DFT results

At the r²SCAN+D3(BJ) level, LaIn₂BiTe₆ [Cm, No. 8] shows a formation energy of -0.7 eV per atom.
According to rev-vdW-DF2, ordered Ge₀.₈Sn₀.₂ [C2/m, No. 12] has a calculated band gap of 0.0 eV.
At the revTPSS level, palmierite-type V₂Ba₃O₈ shows a formation energy of -2.9 eV per atom.
According to DD-r²SCANH, Sn5SiO12 [Cm] has a calculated band gap of 4.8 eV.
At the PBEsol level, Cd₂Co₂Ge [P-3m1, No. 164] shows a formation energy of 0.0 eV per atom.
According to r²SCAN+SOC, InGa4P4Sb [Cm] (remark: doubtful: it includes the strain energy of another functional's geometry) has a formation energy of -0.4 eV per atom.
According to PBEsol, TaSb2 [I4/mmm] (on the lattice of HfSb2) has a resistivity times mean free path, ρλ (along c) of 10.11 10⁻¹⁶ Ω m².
At the rVV10 level, ScSeCl [Pmmn] shows a volume of 25 Å³ per atom.